| crystal | case | theory | remark | N Bader charge q (ground state) [e] | shift in the QTAIM atomic charge of N from its value in the defect-free crystal [e] |
|---|---|---|---|---|---|
| cubic boron nitride | complex of a hydrogen interstitial and a vacancy on the nitrogen sublattice, charge +2, atom: N with 4 B at 1.48 to 1.62 Å, 2.5 Å from the defect | r2SCAN meta-GGA | the H fills the vacancy | -2.19 | 0.00 |